compound	space group	theory	computed band gap [eV]
Ta2Mg2SrBaN6	P2/c, #13	r2SCAN meta-GGA	2.18
palladium selenide Pd17Se14	Cmmm, #65	DFT (PBEsol)	0.00
Zn3Ga4Al3Ge3N13	P21	r2SCAN meta-GGA	2.68
TlBi7Ga16O36	Pm	r²SCANh	2.35